Within r2SCAN+rVV10 and r2SCAN, CdIn2SiAs4 [I-42m] is found to have an average electronic dielectric constant of 11.88.